Al₄CO₄ [Cmc2₁], uniaxially strained by +2.25% along [001], zero transverse strain by GGA-PBEsol -> softest optical mode frequency at q = 0 (negative if unstable) 152.6 cm^-1
InSc₃SeTe₅ [R3m] by r2SCAN+D3(BJ) (remark: without LO-TO splitting) -> highest-frequency Γ mode without LO–TO splitting 260 cm^-1